First-principles data

When an Al dopant on a Zn site (AlZn) in ordered Cd<sub>0.5</sub>Zn<sub>0.5</sub>S in No. 119 (1/8 substitution) is calculated with r2SCAN, the ΔE<sub>sub</sub> is 0.7 eV.
When O substituting for S in BaAl2S2Se2 in Cccm (1 in 8) is calculated with r²SCAN+D4, the ΔE<sub>sub</sub> is -1.9 eV.
When Zn substituting for Tl in CsTlTe in P3m1 (1 in 9) is calculated with PET-OMat-S (machine-learned potential), the ΔE<sub>sub</sub> is 0.2 eV.
When a Se dopant on an As site (SeAs) (site 3 of 4) in ordered In<sub>0.5</sub>Ga<sub>2.5</sub>NAs<sub>2</sub> in No. 6 (1/8 substitution) is calculated with r2SCAN, the ΔE<sub>sub</sub> is -0.3 eV.
When a S dopant on a Sn site (SSn) in cubic antiperovskite Ba<sub>3</sub>SnO (1/7 substitution) is calculated with HSE06, the ΔE<sub>sub</sub> is -0.3 eV.
When a Cl dopant on a Te site (ClTe) (site 1 of 3) in Hg<sub>6</sub>SeTe<sub>5</sub> in No. 3 (1/10 substitution) is calculated with r²SCAN+SOC (remark: doubtful: it includes the strain energy of another functional's geometry), the ΔE<sub>sub</sub> is -0.2 eV.
We ran PBEsol on Zr substituting for Hf (site 2 of 4) in Hf7TiC8 in R-3m (1 in 21) and found that its ΔE<sub>sub</sub> is 0.2 eV.
We ran r²SCAN+D3(BJ)-ATM on La substituting for K in K2HfTaO6 in Fm-3m (1 in 8) and found that its ΔE<sub>sub</sub> is -8.7 eV.
When a Se dopant on an As site (SeAs) (site 3 of 3) in Al<sub>5</sub>BN<sub>3</sub>As<sub>3</sub> in No. 156 (1/12 substitution) is calculated with LDA (remark: doubtful: it includes the strain energy of another functional's geometry), the ΔE<sub>sub</sub> is -0.3 eV.
When a Pb dopant on a Ga site (PbGa) in UGa<sub>3</sub> in No. 221 (1/24 substitution) is calculated with rVV10, the ΔE<sub>sub</sub> is 0.8 eV.
We ran r2SCAN on a Cl dopant on an O site (ClO) (next to 1 Ru) in layered perovskite Sr<sub>2</sub>RuO<sub>4</sub> (1/20 substitution) and found that its ΔE<sub>sub</sub> is 1.2 eV.
When an In dopant on a Ga site (InGa) (next to 2 As and 2 P) in ordered GaP<sub>0.4</sub>As<sub>0.4</sub>Sb<sub>0.2</sub> in No. 5 (1/15 substitution) is calculated with PBEsol, the ΔE<sub>sub</sub> is 0.3 eV.